A (100)-oriented surface of monoclinic Fe4Co in C2/m (17.1 Å thick film) was studied in DFT-PBEsol, where its work function equals 4.26 eV.

S-site As (site 4 of 4) in trigonal NbMoS4 in P-3m1 (x_As = 4.17%) was studied in PBE+D3(BJ) (remark: doubtful), where its density of states within about 0.4 eV of the Fermi level equals 0.447 states/eV per atom.